DFT (r2SCAN) run on rhombohedral Ni₄O₈Sr (R3̄m, no. 166), (0001) slab finished: H₂O adsorption energy using the regularized-restored SCAN (r²SCAN) functional = -1.45 eV, NH₃ adsorption energy using the regularized-restored SCAN (r²SCAN) functional = -1.18 eV, adsorption energy of H₂O relative to that of NH₃ at the r²SCAN level = -0.27 eV
DFT (r2SCAN) run on orthorhombic Cu₂Ni₄P₆Sr₃ (Immm, no. 71), (011) slab, no spin finished: surface energy per unit area = 0.65 J m-2